Computed values

Compound, Space group, Theory, Volume [Å³ per atom]
CaMg₃H₄N₄, P2, GGA-PBEsol, 10